| Compound | Case | Functional | Remark | Result |
|---|---|---|---|---|
| amorphous MgSiO3 network | reaction Si-O + HBr → Si-Br + H-O of one molecule with one Si-O bond, after reaction, 1.62 Å bond chosen as representative, attacked SiO_4 site, leaving O bound to 1 Si and 2 Mg at 100° and 141° to the reacting bond | r2SCAN+rVV10 | a learned potential made the glass; other bonds change too; the molecule falls apart with no barrier; the attacked bond doesn't fully break | distance from the attacked Si to the leaving O 1.73 Å; distance from the attacked Si to the molecule's Br 2.88 Å; distance from the molecule's Br to the transferred H 2.57 Å; distance from the leaving O to the transferred H 0.97 Å |
| SiOCN glass (H atomic fraction 11%, model stoichiometry Si40O40N18C10H14) | reaction Si-O + CH3OH → Si-OCH3 + H-O of one molecule with one Si-O bond, at one 1.68 Å bond picked for a low product, with the attacked Si bonded to 2 O, 1 N and 1 C, and the leaving O to 2 Si at an angle of 153° to the bond, with the molecule beside it, before it reacts | r2SCAN+rVV10 | the glass is a bond-switching model | distance from the attacked Si to the leaving O 1.68 Å; distance from the attacked Si to the molecule's O 4.21 Å; distance from the molecule's O to the transferred H 0.97 Å; distance from the leaving O to the transferred H 3.73 Å |
| porous organosilicate glass (SiCOH) with a CH3:Si ratio of 2:3 (Si27C18O45H54 model) | reaction Si-O + CH3OH → Si-OCH3 + H-O of one molecule with one Si-O bond, one 1.61 Å bond taken as typical, in a 143° Si–O–Si linkage with 4 O on the attacked Si and 2 Si on the leaving-group O, reactant state with the molecule nearby | r2SCAN+rVV10 | the glass is a bond-switching model | distance from the attacked Si to the leaving O 1.60 Å; distance from the attacked Si to the molecule's O 3.54 Å; distance from the molecule's O to the transferred H 0.97 Å; distance from the leaving O to the transferred H 3.12 Å |